Compound	Space group	Case	Method	Remark	Result
gaseous GeH3(iBu)	-	name: isobutylgermane	ωB97X-D3(BJ)	-	ZPE 3.983 eV
sublimation 1/2 Zn2(C8H18NO)2(Et)2(s) → ZnC10H23NO(g) (C8H18NO has SMILES CC(CN(C)C)C(C)(C)[O-])	-	crystal of discrete molecules packed in P21/c, 2 f.u. in the primitive cell	rev-vdW-DF2	this method missed its lab check on differences between like compounds	zero-point energy contribution to the sublimation enthalpy -3.3 kJ mol⁻¹
MoF3 adsorbed on Si-terminated t-MoSi2(112)	-	-	r²SCAN+rVV10//rev-vdW-DF2	the same calculation in rev-vdW-DF2 missed its lab check	adsorption energy, with more negative values meaning stronger binding -3.49 eV; formation energy with Mo(s), HF(g) and H2(g) as reference states -2.35 eV
gas-phase electron-impact dissociative ionization TaF5(C2H4) + e⁻ → F⁺ + TaF4(C2H4) + 2e⁻	-	-	PBE0-D3(BJ)//ωB97X-D3(BJ)	not checked against measurements	minimum energy thermochemically required for the reaction at 0 K 22.85 eV
ScAl7N8	Cm	interstitial Zn, an ordered alloy	DFT-r2SCAN	-	nearest-neighbour Zn–N distance, charge state +2 1.93 Å; nearest-neighbour Zn–N distance, charge state 0 1.89 Å; nearest-neighbour Zn–N distance, charge state -1 1.83 Å; nearest-neighbour Zn–N distance, charge state -2 1.87 Å
amorphous HfO2 with 6.7 OH per nm², carrying the product of O-H* + RuO4 → O-RuO3(OH)*	-	reaction RuO3(OH)* + H2 → (RuO3(OH)·H2)* (with its H-H bond parted), 1.19 nm² cell	r²SCAN+rVV10	one patch of a glass that a learned potential made	H-O distance at the transition state (a bond that the reaction forms, shorter of two) 1.73 Å; H-O distance at the transition state (a bond that the reaction forms, longer of two) 1.80 Å; H-H separation in the transition state, bond broken in the reaction 0.79 Å; lower bound on ν_imag of the transition state 450 cm^-1; ZPE correction to the transition-state energy, relative to the separated reactants 0.09 eV
Sc adatom on free-standing monolayer h-BN	-	-	dielectric-dependent range-separated hybrid r²SCAN	the conduction band edge is a weakly bound state; such values missed their lab check	Ec − ε(2+/1+) 7.36 eV; Ec − ε(1+/0) 3.71 eV
decomposition CH2CHC* → CHCHC* + H* over Al-terminated γ-TiAl(110)	-	-	harmonic transition-state theory on optB88-vdW//rev-vdW-DF2	the same calculation in rev-vdW-DF2 missed its lab check on barriers	log10 of the forward rate coefficient in s⁻¹ at 200 °C 6.1; log10 of the forward rate coefficient in s⁻¹ at 300 °C 7.2; log10 of the forward rate coefficient in s⁻¹ at 400 °C 8.0; log₁₀(k_−1/s⁻¹), reverse step, per site with θ = 1 for each reacting adsorbate, T = 300 °C 3.5
model 3 of the SiO2/Si(001) interface	-	Si atom (bonded to 3 Si at 2.37 to 2.42 Å; 1.9 Å from the defect's centre; 3.9 Å into the Si from the interface) at a Si vacancy (charge +1; spin moment 1 μB; 4.8 Å into the Si from the interface) in a stack	HSE06 ΔSCF	atoms' shifts narrowly missed their lab check; one small model of the interface; the mean of any spin-split line; the frozen core made Si's shifts 12% too large in test molecules	Si 2p core-level shift (CLS) referenced to the same atom in the defect-free cell 0.81 eV
W(110), with half a layer of O in threefold hollows (2×1)	-	HfCl4 adsorbed, 1.13 nm² cell	r²SCAN+rVV10	-	Δμz of the cell on adsorption, with z along the outward normal and positive meaning positive end outward -0.35 e Å; adsorption-induced change in work function, ΔW 0.54 eV; ZPE correction to E_ads 0.03 eV; harmonic ΔS of adsorption at 250 °C and 1 bar -178 J/(mol K)
magnesium- and vanadium-codoped wurtzite AlN, with 33.3% and 16.7% of cation sites occupied, respectively	-	zero pressure, one Al24Mg16V8N48 SQS, single-domain state	DFT-HSE06	the same calculation in r2SCAN+rVV10 missed its lab check; functionals disagree widely	piezoelectric tensor component d33 16.4 pm/V; piezoelectric strain coefficient d33,f of a laterally clamped film, along c 10.57 pm/V
thermal ALD of Ir on Ir(111) from IrF6, then N2H4	-	doses: 10 Pa for 2 s then 100 Pa for 10 s, with 5 s purges	a mean-field microkinetic model on RPBE//rev-vdW-DF2 (worse than guessing on published processes)	this model missed its lab check; etching; that may be false, as this functional puts deposition too far uphill; etching may be this functional's error	net Ir GPC at 400 °C -4.3 atoms/nm²
low-density amorphous InGaZnO4 (4.75 g/cm³)	-	O atom (bonded to 2 In and 2 Zn; 2.69 Å from the defect) at an O vacancy holding one H (charge -1; as H on metal; the missing O was bonded to 3 In; nearest metals In at 1.6 Å, In at 1.9 Å, In at 2.1 Å, Zn at 3.0 Å and Zn at 3.3 Å)	DFT-r2SCAN	not checked against measurements; a learned potential made the glass; it may ionize in a larger cell; metals trap two of the electrons, and in HSE06 such forms are almost never as stable as charge +1; without the cell's charged background, about 0.2 eV higher per unit of positive charge; with the core hole its sign may differ	initial-state O 1s binding energy relative to the average for oxygen in the defect-free film -0.59 eV; initial-state O 1s core-level shift (CLS) from the same atom's binding energy in the pristine structure -0.28 eV
wurtzite BeO	P63mc	B at an interstitial site (B_i)	DFT-r2SCAN	the guest may have taken a host atom's site	nearest-neighbour B–O distance, charge state +3 1.46 Å
Ti(C2H5)I3(ads) → Ti(C2H4)I3(ads) + H(ads) on Al-terminated Al3Ti(110)	-	-	optB88-vdW//rev-vdW-DF2	this method puts whole depositions too far uphill	reaction energy with each species adsorbed separately 0.36 eV
bare (111)-oriented copper surface	-	Zn atom (in ClZn; bonded to Cl, and to 3 Cu of the surface) of reacted ZnCl2 (split into ClZn (on Cu) and Cl (on Cu)), at a coverage of 1.14/nm²	r²SCAN+rVV10	other products may be lower	d(Zn–Cl) 2.10 Å; d_min(Zn_ads–Cu_surf) 2.44 Å; maximum bond length r_max(Zn–Cu_surf) 2.47 Å; height relative to the topmost heavy atom of the surface before adsorption 2.0 Å
gas-phase reaction Al(CH3)2I → Al(CH3)I + CH3	-	-	a collision-limit estimate on PBE0-D3(BJ) with Lindemann falloff	not checked against measurements	upper bound on the rate constant as log10(k/s⁻¹), 300 °C, 100 Pa N2 -11.6
gas-phase dissociative electron attachment e⁻ + MgEt2 → MgEt + C2H5⁻	-	-	B2GP-PLYP-D3(BJ)//ωB97X-D3(BJ)	not checked against measurements	minimum energy thermochemically required for the reaction at 0 K 2.60 eV
two-atom system of uncharged Zr and Pd in free space	-	lowest state identified, spin-unrestricted SCF	scalar-relativistic r²SCAN	-	⟨S²⟩ value at R = 2.2 Å 2.01
hydroxylated α-Al2O3(0001), with 15.3 bridging OH per nm²	-	band of the O-H stretch of weakly hydrogen-bonded OH bonded to two Al (one mode per cell) at the reacting site after the step O-H* + O-HfCl3* → (O)2HfCl2* + HCl (earlier: HfCl4 binds at O-H and loses Cl as HCl), 1.4 nm² cell	DFT-PBEsol	such values missed their lab check in r2SCAN+rVV10; the product may have lower forms	harmonic wavenumber 3396 cm^-1
amorphous Si2N2O with 1.7 NH2, 3.4 OH and 3.4 NH per nm²	-	etch step (*N)(*O)2Si(NH2) + HF(g) + H2O(g) → (*N)(*O)2SiF + H2O(g) + NH3(g) (HF replacing NH2, with H2O as the proton's relay), at the Si that starts bonded to O at 1.63, O at 1.64, N at 1.71 and N at 1.72 Å, whose 1.71 Å bond breaks, 1.18 nm² cell	r²SCAN+rVV10	one patch of a glass that a learned potential made; one site of one small amorphous model; the surface is metastable, as it has a lower form	E_HOMO (slab, before reaction, vs. vacuum) -5.58 eV; pre-reaction lowest unoccupied energy level of the slab with respect to vacuum -1.15 eV
adsorbed MoF6 on β-Si3N4(0001) terminated with 6.0 F plus 6.0 NH per nm²	-	molecular adsorbate, areal density 0.67 nm⁻²	r²SCAN+rVV10	the gap nearly closes, so it's sensitive to the cell and method	net charge of the adsorbed species by Bader partitioning -0.07 e; adsorption-induced vacuum level shift 0.06 eV
o-Hf0.5Zr0.5O2 (Pca2₁, polar)	-	(111) film with εxx = εyy = -1% in the film plane, one Hf16Zr16O64 SQS supercell, all polar units switched together via the tetragonal phase	DFT-PBEsol	not checked against measurements	transition-state energy for polarization switching, relative to the initial polar state 59.0 meV per formula unit; Ps along c (ΔP/2) 56.6 μC cm⁻²
gaseous PH(SiH3)⁺	-	singlet, rearranged, cation of: hydrido(silyl)phosphorus	ωB97X-D3(BJ)	-	minimum P-H distance 1.412 Å; P–Si interatomic distance 2.150 Å